Calculations on a neutral Al-on-Ni antisite in Ni3Al (P63/mmc) (24-atom cell) with DFT (LDA) yield a density of states within about 0.4 eV of the Fermi level of 0.852 states/eV per atom and a largest spin moment on one atom of 0.000 μB. With DFT-r2SCAN, we obtain for Y₃RhGa₃Si₂ (P6̄2m) a density of states within about 0.2 eV of the Fermi level of 0.230 states/eV per atom. With DFT-PBEsol, we obtain for Al substituting for In in Ti8In2C3N3 (P-3m1) (12.5% Al) a density of states within about 0.4 eV of the Fermi level of 0.336 states/eV per atom. Calculations on tetragonal LaVO₄ with DFT-r2SCAN yield a shear modulus (Hill average) of 35.60 GPa, a Young's modulus (Hill average) of 96.99 GPa, an elastic constant C11 of 201.8 GPa, an elastic constant C12 of 37.46 GPa, an elastic constant C13 of 79.31 GPa and an elastic constant C33 of 294.1 GPa.